crystal; case; functional; remark; result
Mg in place of Al at the 180° domain wall on (10-10) in wurtzite AlN; the zigzag inversion boundary IDB*, charge -1, one defect per 93 Å² of wall, wall moving held flat; r2SCAN+rVV10; "not checked against measurements; uncorrected for its images' field, which can attract the wall"; "activation energy of the single wall step that crosses the defect, taken in the easier direction 3.008 eV; energy barrier for the domain wall to step through the defect in the harder direction 3.215 eV; highest overall energy barrier for domain-wall motion past the defect in the easier direction 3.215 eV; overall activation energy for the domain wall to cross the defect, harder direction 3.253 eV"
Li-site Ta at the (11-20) 180° domain boundary in R3c LiNbO₃; the Y wall, charge +4, defect at (0.25, 0.25, 0.25) of the non-polar parent's rhombohedral cell, one defect per 82 Å² of wall; r2SCAN+rVV10; "not checked against measurements; a well on the path isn't counted; uncorrected for its images' field, which can attract the wall"; "activation energy of the single wall step that crosses the defect, taken in the easier direction 1.379 eV; energy barrier for the domain wall to step through the defect in the harder direction 1.389 eV; highest overall energy barrier for domain-wall motion past the defect in the easier direction 1.434 eV; overall activation energy for the domain wall to cross the defect, harder direction 1.510 eV"
substitutional C_Hf defect at the (010) 180° domain wall of Pca2_1 Hf₀.₅Zr₀.₅O₂; with the tetragonal pattern reversed and the polar layers in register, which is locally Pbca, cations ordered in planes that alternate along c, charge 0, defect at (0, 0, 0) of the non-polar parent's cell, one defect per 53 Å² of wall, wall moving with oxygen crossing the cation plane; PBEsol on r2SCAN+rVV10 geometries; not checked against measurements; "activation energy of the single wall step that crosses the defect, taken in the easier direction 2.718 eV; energy barrier for the domain wall to step through the defect in the harder direction 2.736 eV; highest overall energy barrier for domain-wall motion past the defect in the easier direction 2.770 eV; overall activation energy for the domain wall to cross the defect, harder direction 2.776 eV; clean-wall barrier for an equal wall area 0.729 eV"
substitutional Y_Hf defect at the (100) 180° domain wall of Pca2_1 Hf₀.₅Zr₀.₅O₂; with the tetragonal pattern kept and the polar layers in register, cations ordered in planes that alternate along c, charge -1, defect at (0, 0, 0) of the non-polar parent's cell, one defect per 51 Å² of wall, wall moving with oxygen staying in its cation tetrahedron; r2SCAN on r2SCAN+rVV10 geometries; "not checked against measurements; the fixed cell favours places midway through a step; depends on the cell's width; uncorrected for its images' field, which can attract the wall"; "activation energy of the single wall step that crosses the defect, taken in the easier direction 0.053 eV; energy barrier for the domain wall to step through the defect in the harder direction 0.055 eV; highest overall energy barrier for domain-wall motion past the defect in the easier direction 0.351 eV; overall activation energy for the domain wall to cross the defect, harder direction 0.386 eV"
Si on the Al site at the 180° domain boundary on the (21-30) plane in wurtzite AlN; an IDB* with a kink every 2½ cells, whose step moves those kinks, charge +1, one defect per 123 Å² of wall; HSE06 on r2SCAN+rVV10 geometries; "not checked against measurements; uncorrected for its images' field, which can attract the wall"; "activation energy of the single wall step that crosses the defect, taken in the easier direction 1.685 eV; energy barrier for the domain wall to step through the defect in the harder direction 1.686 eV; highest overall energy barrier for domain-wall motion past the defect in the easier direction 1.686 eV; overall activation energy for the domain wall to cross the defect, harder direction 1.750 eV"
Zn in place of Al at the 180° domain wall on (21-30) in wurtzite AlN; an IDB* with a kink every 2½ cells, whose step moves those kinks, charge -1, one defect per 82 Å² of wall; HSE06 on r2SCAN+rVV10 geometries; "not checked against measurements; uncorrected for its images' field, which can attract the wall"; "activation energy of the single wall step that crosses the defect, taken in the easier direction 0.927 eV; energy barrier for the domain wall to step through the defect in the harder direction 0.934 eV; highest overall energy barrier for domain-wall motion past the defect in the easier direction 1.157 eV; overall activation energy for the domain wall to cross the defect, harder direction 1.190 eV"
Sc on the Al site at the 180° domain boundary on the (21-30) plane in wurtzite AlN; an IDB* with a kink every 2½ cells, whose step moves those kinks, at -2% biaxial strain across the polar axis, charge 0, one defect per 81 Å² of wall; r2SCAN+rVV10; not checked against measurements; "activation energy of the single wall step that crosses the defect, taken in the easier direction 1.074 eV; energy barrier for the domain wall to step through the defect in the harder direction 1.090 eV; highest overall energy barrier for domain-wall motion past the defect in the easier direction 1.365 eV; overall activation energy for the domain wall to cross the defect, harder direction 1.384 eV; clean-wall barrier for an equal wall area 1.251 eV"
N vacancy at the 180° domain wall on (21-30) in wurtzite AlN; an IDB* with a kink every 2½ cells, whose step moves those kinks, charge +3, one defect per 123 Å² of wall; LDA on r2SCAN+rVV10 geometries; "not checked against measurements; uncorrected for its images' field, which can attract the wall"; "activation energy of the single wall step that crosses the defect, taken in the easier direction 0.238 eV; energy barrier for the domain wall to step through the defect in the harder direction 0.239 eV; highest overall energy barrier for domain-wall motion past the defect in the easier direction 1.965 eV; overall activation energy for the domain wall to cross the defect, harder direction 2.304 eV"
O on the N site at the 180° domain boundary on the (21-30) plane in wurtzite AlN; an IDB* with a kink every 2½ cells, whose step moves those kinks, charge +1, one defect per 123 Å² of wall; LDA on r2SCAN+rVV10 geometries; "not checked against measurements; uncorrected for its images' field, which can attract the wall"; "activation energy of the single wall step that crosses the defect, taken in the easier direction 1.039 eV; energy barrier for the domain wall to step through the defect in the harder direction 1.042 eV; highest overall energy barrier for domain-wall motion past the defect in the easier direction 1.588 eV; overall activation energy for the domain wall to cross the defect, harder direction 1.600 eV"
Li on the Zn site at the 180° domain boundary on the (10-10) plane in wurtzite ZnO; the zigzag inversion boundary IDB*, charge -1, one defect per 101 Å² of wall, wall moving held flat; LDA on r2SCAN+rVV10 geometries; "not checked against measurements; uncorrected for its images' field, which can attract the wall"; "activation energy of the single wall step that crosses the defect, taken in the easier direction 1.466 eV; energy barrier for the domain wall to step through the defect in the harder direction 1.590 eV; highest overall energy barrier for domain-wall motion past the defect in the easier direction 1.658 eV; overall activation energy for the domain wall to cross the defect, harder direction 1.666 eV"
Al on the Zn site at the 180° domain boundary on the (11-20) plane in wurtzite ZnO; the armchair inversion boundary, charge +1, one defect per 116 Å² of wall, wall moving held flat; r2SCAN on r2SCAN+rVV10 geometries; "not checked against measurements; uncorrected for its images' field, which can attract the wall"; "activation energy of the single wall step that crosses the defect, taken in the easier direction 1.115 eV; energy barrier for the domain wall to step through the defect in the harder direction 1.115 eV; highest overall energy barrier for domain-wall motion past the defect in the easier direction 1.129 eV; overall activation energy for the domain wall to cross the defect, harder direction 1.130 eV"
vacancy of Pb paired with a vacancy of O at the 180° domain wall on (100) in tetragonal PbTiO3; with a and b clamped to SrTiO3, charge 0, defect at (0, 0, 0) and (-0.5, 0, -0.5) of the non-polar parent's cell, one defect per 65 Å² of wall, wall moving held flat; r2SCAN+rVV10; not checked against measurements; "activation energy of the single wall step that crosses the defect, taken in the easier direction 0.265 eV; energy barrier for the domain wall to step through the defect in the harder direction 0.613 eV; highest overall energy barrier for domain-wall motion past the defect in the easier direction 0.582 eV; overall activation energy for the domain wall to cross the defect, harder direction 1.008 eV; clean-wall barrier for an equal wall area 0.317 eV"
substitutional Gd_Zr defect at the (100) 180° domain wall of Pca2_1 ZrO₂; with the tetragonal pattern reversed and the polar layers in register, charge -1, defect at (0, 0, 0) of the non-polar parent's cell, one defect per 51 Å² of wall, wall moving with oxygen crossing the cation plane; r2SCAN+rVV10; "not checked against measurements; uncorrected for its images' field, which can attract the wall"; "activation energy of the single wall step that crosses the defect, taken in the easier direction 0.017 eV; energy barrier for the domain wall to step through the defect in the harder direction 0.187 eV; highest overall energy barrier for domain-wall motion past the defect in the easier direction 0.275 eV; overall activation energy for the domain wall to cross the defect, harder direction 0.278 eV"
La_Hf + V_O complex at the (010)-plane 180° domain wall in Pca2₁ orthorhombic Hf₀.₅Zr₀.₅O₂; with the tetragonal pattern kept and the polar layers in register, cations ordered in planes that alternate along c, charge +1, defect at (0, 0, 0) and (0.25, -0.25, 0.25) of the non-polar parent's cell, 3-fold O site, one defect per 53 Å² of wall, wall moving with oxygen staying in its cation tetrahedron; r2SCAN on r2SCAN+rVV10 geometries; "not checked against measurements; the defect changes its form as the wall passes; a layer can be half reversed, so the wall's places are only nominal; the defect's form is only metastable; the wall slides freely from some places; uncorrected for its images' field, which can attract the wall"; "activation energy of the single wall step that crosses the defect, taken in the easier direction 0.019 eV; energy barrier for the domain wall to step through the defect in the harder direction 1.396 eV"
substitutional Sr_Hf defect at the (010) 180° domain wall of Pca2_1 Hf₀.₅Zr₀.₅O₂; with the tetragonal pattern reversed and the polar layers in register, which is locally Pbca, cations ordered in planes that alternate along c, charge -2, defect at (0, 0, 0) of the non-polar parent's cell, one defect per 53 Å² of wall, wall moving with oxygen crossing the cation plane; PBEsol on r2SCAN+rVV10 geometries; "not checked against measurements; uncorrected for its images' field, which can attract the wall"; "activation energy of the single wall step that crosses the defect, taken in the easier direction 0.752 eV; energy barrier for the domain wall to step through the defect in the harder direction 0.836 eV; highest overall energy barrier for domain-wall motion past the defect in the easier direction 0.855 eV; overall activation energy for the domain wall to cross the defect, harder direction 0.952 eV"
substitutional Sr_Zr defect at the (010) 180° domain wall of Pca2_1 ZrO₂; with the tetragonal pattern kept and the polar layers in register, charge -2, defect at (0, 0, 0) of the non-polar parent's cell, one defect per 54 Å² of wall, wall moving with oxygen staying in its cation tetrahedron; LDA on r2SCAN+rVV10 geometries; "not checked against measurements; the periodic cell distorts the wall's potential step; the wall slides freely from some places; uncorrected for its images' field, which can attract the wall"; "activation energy of the single wall step that crosses the defect, taken in the easier direction 0.069 eV; energy barrier for the domain wall to step through the defect in the harder direction 0.158 eV; highest overall energy barrier for domain-wall motion past the defect in the easier direction 0.443 eV; overall activation energy for the domain wall to cross the defect, harder direction 0.482 eV"
substitutional Zr_Hf defect at the (010) 180° domain wall of Pca2_1 HfO₂; with the tetragonal pattern kept and the polar layers in register, charge 0, defect at (0, 0, 0) of the non-polar parent's cell, one defect per 53 Å² of wall, wall moving with oxygen staying in its cation tetrahedron; HSE06 on r2SCAN+rVV10 geometries; not checked against measurements; "activation energy of the single wall step that crosses the defect, taken in the easier direction 0.211 eV; energy barrier for the domain wall to step through the defect in the harder direction 0.229 eV; highest overall energy barrier for domain-wall motion past the defect in the easier direction 0.276 eV; overall activation energy for the domain wall to cross the defect, harder direction 0.277 eV; clean-wall barrier for an equal wall area 0.254 eV"
Cr on the Al site at the 180° domain boundary on the (10-10) plane in wurtzite AlN; the zigzag inversion boundary IDB*, charge 0, one defect per 93 Å² of wall, wall moving held flat; PBEsol on r2SCAN+rVV10 geometries; not checked against measurements; "activation energy of the single wall step that crosses the defect, taken in the easier direction 2.577 eV; energy barrier for the domain wall to step through the defect in the harder direction 2.832 eV; highest overall energy barrier for domain-wall motion past the defect in the easier direction 3.129 eV; overall activation energy for the domain wall to cross the defect, harder direction 3.135 eV; clean-wall barrier for an equal wall area 2.868 eV"
O-site vacancy at the (110)-plane 180° domain wall in Pca2₁ orthorhombic Hf₀.₅Zr₀.₅O₂; with the tetragonal pattern reversed and the polar layers in register, cations ordered in planes that alternate along c, charge +2, defect at (0.25, 0.25, 0.25) of the non-polar parent's cell, 4-fold O site, one defect per 74 Å² of wall, wall moving with oxygen crossing the cation plane; r2SCAN on r2SCAN+rVV10 geometries; "not checked against measurements; depends on the cell's width; a lower path may be missing; uncorrected for its images' field, which can attract the wall"; "activation energy of the single wall step that crosses the defect, taken in the easier direction 0.518 eV; energy barrier for the domain wall to step through the defect in the harder direction 0.537 eV; highest overall energy barrier for domain-wall motion past the defect in the easier direction 0.518 eV; overall activation energy for the domain wall to cross the defect, harder direction 0.537 eV"
Mo in place of Nb at the 180° domain wall on (11-20) in R3c LiNbO3; the Y wall, charge +1, defect at (0, 0, 0) of the non-polar parent's rhombohedral cell, one defect per 82 Å² of wall; PBEsol on r2SCAN+rVV10 geometries; "not checked against measurements; uncorrected for its images' field, which can attract the wall"; "activation energy of the single wall step that crosses the defect, taken in the easier direction 0.209 eV; energy barrier for the domain wall to step through the defect in the harder direction 0.210 eV; highest overall energy barrier for domain-wall motion past the defect in the easier direction 0.230 eV; overall activation energy for the domain wall to cross the defect, harder direction 0.231 eV"
substitutional La_Hf defect at the (010) 180° domain wall of Pca2_1 HfO₂; with the tetragonal pattern reversed and the polar layers in register, which is locally Pbca, charge -1, defect at (0, 0, 0) of the non-polar parent's cell, one defect per 53 Å² of wall, wall moving with oxygen crossing the cation plane; PBEsol on r2SCAN+rVV10 geometries; "not checked against measurements; uncorrected for its images' field, which can attract the wall"; "activation energy of the single wall step that crosses the defect, taken in the easier direction 0.793 eV; energy barrier for the domain wall to step through the defect in the harder direction 0.880 eV; highest overall energy barrier for domain-wall motion past the defect in the easier direction 0.931 eV; overall activation energy for the domain wall to cross the defect, harder direction 1.003 eV"
Y on the Al site at the 180° domain boundary on the (11-20) plane in wurtzite AlN; the armchair inversion boundary, charge 0, one defect per 107 Å² of wall, wall moving held flat; LDA on r2SCAN+rVV10 geometries; not checked against measurements; "activation energy of the single wall step that crosses the defect, taken in the easier direction 1.740 eV; energy barrier for the domain wall to step through the defect in the harder direction 1.740 eV; highest overall energy barrier for domain-wall motion past the defect in the easier direction 2.040 eV; overall activation energy for the domain wall to cross the defect, harder direction 2.040 eV; clean-wall barrier for an equal wall area 1.946 eV"
Y on the Ga site at the 180° domain boundary on the (10-10) plane in wurtzite GaN; the zigzag inversion boundary IDB*, charge 0, one defect per 99 Å² of wall, wall moving held flat; LDA on r2SCAN+rVV10 geometries; not checked against measurements; "activation energy of the single wall step that crosses the defect, taken in the easier direction 3.324 eV; energy barrier for the domain wall to step through the defect in the harder direction 3.566 eV; highest overall energy barrier for domain-wall motion past the defect in the easier direction 3.624 eV; overall activation energy for the domain wall to cross the defect, harder direction 3.646 eV; clean-wall barrier for an equal wall area 3.459 eV"
O-site vacancy at the (010)-plane 180° domain wall in Pca2₁ orthorhombic HfO₂; with the tetragonal pattern reversed and the polar layers in register, which is locally Pbca, charge +2, defect at (0.25, 0.25, 0.25) of the non-polar parent's cell, 4-fold O site, one defect per 53 Å² of wall, wall moving with oxygen crossing the cation plane; r2SCAN on r2SCAN+rVV10 geometries; "not checked against measurements; uncorrected for its images' field, which can attract the wall"; "activation energy of the single wall step that crosses the defect, taken in the easier direction 1.347 eV; energy barrier for the domain wall to step through the defect in the harder direction 1.376 eV; highest overall energy barrier for domain-wall motion past the defect in the easier direction 1.440 eV; overall activation energy for the domain wall to cross the defect, harder direction 1.441 eV"
Ca_Pb at the 180° (100) domain wall in tetragonal PbTiO₃; with a and b clamped to SrTiO3, charge 0, defect at (0, 0, 0) of the non-polar parent's cell, one defect per 65 Å² of wall, wall moving held flat; r2SCAN on r2SCAN+rVV10 geometries; not checked against measurements; "activation energy of the single wall step that crosses the defect, taken in the easier direction 0.329 eV; energy barrier for the domain wall to step through the defect in the harder direction 0.358 eV; highest overall energy barrier for domain-wall motion past the defect in the easier direction 0.363 eV; overall activation energy for the domain wall to cross the defect, harder direction 0.363 eV; clean-wall barrier for an equal wall area 0.331 eV"
dopant–vacancy pair (Fe on Ti, vacancy on O) at the 180° domain wall parallel to (100) in tetragonal PbTiO₃; with a and b clamped to SrTiO3, charge +1, defect at (0.5, 0.5, 0.5) and (0.5, 0, 0.5) of the non-polar parent's cell, one defect per 65 Å² of wall, wall moving held flat; r2SCAN+rVV10; "not checked against measurements; uncorrected for its images' field, which can attract the wall"; "activation energy of the single wall step that crosses the defect, taken in the easier direction 0.222 eV; energy barrier for the domain wall to step through the defect in the harder direction 0.223 eV; highest overall energy barrier for domain-wall motion past the defect in the easier direction 0.603 eV; overall activation energy for the domain wall to cross the defect, harder direction 0.604 eV"
Ta on the Al site at the 180° domain boundary on the (21-30) plane in wurtzite AlN; an IDB* with a kink every 2½ cells, whose step moves those kinks, charge +2, one defect per 82 Å² of wall; r2SCAN+rVV10; "not checked against measurements; uncorrected for its images' field, which can attract the wall"; "activation energy of the single wall step that crosses the defect, taken in the easier direction 0.672 eV; energy barrier for the domain wall to step through the defect in the harder direction 0.674 eV; highest overall energy barrier for domain-wall motion past the defect in the easier direction 1.123 eV; overall activation energy for the domain wall to cross the defect, harder direction 1.181 eV"
substitutional Sc_Hf defect at the (010) 180° domain wall of Pca2_1 Hf₀.₅Zr₀.₅O₂; with the tetragonal pattern kept and the polar layers in register, cations ordered in planes that alternate along c, charge -1, defect at (0, 0, 0) of the non-polar parent's cell, one defect per 53 Å² of wall, wall moving with oxygen staying in its cation tetrahedron; r2SCAN+rVV10; "not checked against measurements; uncorrected for its images' field, which can attract the wall"; "activation energy of the single wall step that crosses the defect, taken in the easier direction 0.074 eV; energy barrier for the domain wall to step through the defect in the harder direction 0.196 eV; highest overall energy barrier for domain-wall motion past the defect in the easier direction 0.320 eV; overall activation energy for the domain wall to cross the defect, harder direction 0.320 eV"
proton bound to O at the 180° domain wall on (11-20) in R3c LiTaO3; the Y wall, charge +1, defect at (0.625, 0.875, 0.25) of the non-polar parent's rhombohedral cell, one defect per 81 Å² of wall; HSE06 on r2SCAN+rVV10 geometries; "not checked against measurements; the defect changes its form as the wall passes; uncorrected for its images' field, which can attract the wall"; "activation energy of the single wall step that crosses the defect, taken in the easier direction 0.074 eV; energy barrier for the domain wall to step through the defect in the harder direction 0.103 eV; highest overall energy barrier for domain-wall motion past the defect in the easier direction 0.542 eV; overall activation energy for the domain wall to cross the defect, harder direction 0.576 eV"
Nb-site Hf at the (11-20) 180° domain boundary in R3c LiNbO₃; the Y wall, charge -1, defect at (0.5, 0.5, 0.5) of the non-polar parent's rhombohedral cell, one defect per 82 Å² of wall; r2SCAN+rVV10; "not checked against measurements; uncorrected for its images' field, which can attract the wall"; "activation energy of the single wall step that crosses the defect, taken in the easier direction 0.126 eV; energy barrier for the domain wall to step through the defect in the harder direction 0.127 eV; highest overall energy barrier for domain-wall motion past the defect in the easier direction 0.329 eV; overall activation energy for the domain wall to cross the defect, harder direction 0.330 eV"
substitutional Y_Hf defect at the (100) 180° domain wall of Pca2_1 HfO₂; with the tetragonal pattern reversed and the polar layers in register, charge -1, defect at (0, 0, 0) of the non-polar parent's cell, one defect per 51 Å² of wall, wall moving with oxygen crossing the cation plane; r2SCAN on r2SCAN+rVV10 geometries; "not checked against measurements; uncorrected for its images' field, which can attract the wall"; "activation energy of the single wall step that crosses the defect, taken in the easier direction 0.045 eV; energy barrier for the domain wall to step through the defect in the harder direction 0.225 eV; highest overall energy barrier for domain-wall motion past the defect in the easier direction 0.264 eV; overall activation energy for the domain wall to cross the defect, harder direction 0.274 eV"